{"compound": "vacancy-ordered double perovskite Cs₂PtBr₆", "method": "r2SCAN+rVV10 and r2SCAN", "mean polar LO phonon energy [meV]": 11}
{"compound": "SrTi(PO₄)₂", "space_group": "C2/m, no. 12", "method": "r2SCAN", "mean polar LO phonon energy [meV]": 50}
{"compound": "CuSc5Se8", "space_group": "F-43m", "method": "r2SCAN", "mean polar LO phonon energy [meV]": 34}
{"compound": "Ca₃TeSe₂", "space_group": "P-3m1, no. 164", "method": "r2SCAN+rVV10 and r2SCAN", "mean polar LO phonon energy [meV]": 31}
{"compound": "Ag2CdSiSe4", "space_group": "I-42m", "method": "r2SCAN+rVV10 and r2SCAN", "mean polar LO phonon energy [meV]": 22}
{"compound": "cubic BaZrO₃", "method": "r2SCAN", "mean polar LO phonon energy [meV]": 69}
{"compound": "magnesium mercury sulfide (MgHgS₂)", "space_group": "Cm, no. 8", "method": "r2SCAN", "mean polar LO phonon energy [meV]": 27}
{"compound": "lithium carbide (Li₂C₂)", "space_group": "Immm, no. 71", "method": "r2SCAN", "mean polar LO phonon energy [meV]": 66}
{"compound": "praseodymium yttrium sulfide (PrY₃S₆)", "space_group": "P2₁/m, no. 11", "method": "r2SCAN", "mean polar LO phonon energy [meV]": 39}
{"compound": "forsterite (Mg₂SiO₄)", "method": "r2SCAN", "mean polar LO phonon energy [meV]": 85}
{"compound": "copper phosphide (Cu₃P₁₁)", "space_group": "Cm, no. 8", "method": "r2SCAN", "mean polar LO phonon energy [meV]": 29}
{"compound": "TaMnFeGe", "space_group": "F-43m", "method": "r2SCAN", "mean polar LO phonon energy [meV]": 42}
{"compound": "ZnGa₄As₄S", "space_group": "R3m, no. 160", "method": "r2SCAN", "mean polar LO phonon energy [meV]": 35}
{"compound": "barium bismuth indium selenide (Ba₂BiInSe₅)", "space_group": "Cmc2₁, no. 36", "method": "r2SCAN+rVV10 and r2SCAN", "mean polar LO phonon energy [meV]": 18}
{"compound": "magnesium phosphide (MgP)", "space_group": "P4₂/mnm, no. 136", "method": "r2SCAN", "mean polar LO phonon energy [meV]": 44}
{"compound": "YScO₂S", "space_group": "P4mm, no. 99", "method": "r2SCAN", "mean polar LO phonon energy [meV]": 59}